Q: What does DFT-r2SCAN give for a pair of substitutional manganese (replacing molybdenum) and interstitial carbon atoms in Mo [Im-3m] (108-site supercell, pair separation 2.13 Å, 4 common host neighbors, C coordinated by 5 Mo) (remark: the functionals find different magnetic states; this functional magnetizes the host in some of these cells, perhaps spuriously)?
A: The atomic magnetic moment of manganese is 3.42 Bohr magnetons and the atomic magnetic moment of carbon is 0.03 Bohr magnetons.

Task: estimate the DFT-r2SCAN result for a pair of substitutional manganese (replacing cobalt) and interstitial hydrogen atoms in Co [Fm-3m] (108-site supercell, pair separation 1.84 Å, 4 common host neighbors, H coordinated by 5 Co).
Answer: atomic magnetic moment of manganese 3.38 Bohr magnetons and atomic magnetic moment of hydrogen 0.02 Bohr magnetons